| Compound | Symmetry | Case | Method | DOS within ~0.2 eV of E_F [states/eV per atom] |
|---|---|---|---|---|
| LaIrGe3 | I4mm, No. 107 | (100) slab, 4.5-Å-thick slab | r²SCAN | 0.619 |